First-principles data

At the hybrid DFT (HSE06) level, Ag1 As1 In2 Se2(100) (I-4m2, tetragonal) (film 10.7 angstroms in thickness) shows a CBM depth below vacuum of 4.61 eV.
At the BLYP+D3 level, a 2D form of Cl3 Ga1 shows a CBM depth below vacuum of 4.38 eV.
According to DFT-PBEsol, S2 Se1 Zn3(11-20) (P3m1, trigonal) (film 5.8 angstroms in thickness) has a CBM depth below vacuum of 3.70 eV.
At the mTASK level, a 2D form of Bi2 Ge2 S5 (P-3m1, trigonal) (2 layers thick) shows a CBM depth below vacuum of 4.30 eV.
According to DFT-PBEsol, the (110) surface of ZrGeO4 (I41/amd) (11.9 Å film) has a CBM depth below vacuum of 4.12 eV.
At the DFT (r2SCAN) level, Hg1 Sn1 Te4 Tl2(100) (I-42m, tetragonal) (film 8.4 angstroms in thickness) shows a CBM depth below vacuum of 4.21 eV.
According to hybrid DFT (HSE06), the (010) surface of InGaAl3As5 (Cm) (4.1 Å film) has a CBM depth below vacuum of 3.43 eV.
At the DFT (LDA) level, O'3-NaNiO₂(100) (film 5.0 angstroms in thickness) shows a CBM depth below vacuum of 6.58 eV.
According to DFT-PBEsol, Li1 Na1 O2 Zn1(100) (C2/m, monoclinic) (film 21.1 angstroms in thickness) has a CBM depth below vacuum of 2.34 eV.
At the HSE12 level, Be1 Te2 Zn1(010) (Pna2₁, orthorhombic) (film 4.1 angstroms in thickness) shows a CBM depth below vacuum of 2.68 eV.
According to r2SCAN+SOC, Br4 Cl2 Hf1 In2(110) (C2/m, monoclinic) (film 11.7 angstroms in thickness) has a CBM depth below vacuum of 3.67 eV.
According to DFT (LDA), the (001) surface of CaZnO2 (Pnma) (10.7 Å film) has a CBM depth below vacuum of 4.45 eV.